With PBEsol, harmonic, we obtain for Li3Sc3Ge2As (space group P-62m) (element: As) an As RMS thermal displacement per Cartesian direction at 298 K from PBEsol of 0.106 Å.